* amorphous HfSiO4, Sn on Si's site, mean over sites: HSE06 (remark: this method failed its lab check; a learned potential made the glass) (-2/0) charge transition level above the VBM 3.76 eV, (-2/0) charge transition level below the CBM 2.18 eV